{"compound": "Ba2Br3I3Pb", "space_group": "P-6", "method": "r2SCAN", "configurational energy (P-62m ordering taken as zero) [meV/atom]": -2.472}
{"compound": "C2MoNb", "space_group": "P-6", "method": "LDA", "remark": "doubtful: it includes the strain energy of another functional's geometry", "configurational energy (P-62m ordering taken as zero) [meV/atom]": -4.264}